Crystal  Theory  Remark  Formation energy referenced to gas-phase CH4, NH3 and H2 [eV]
CH2N adsorbed on Ni/Si-terminated NiSi(111)  r2SCAN+rVV10//rev-vdW-DF2  the same calculation in rev-vdW-DF2 missed its lab check  0.56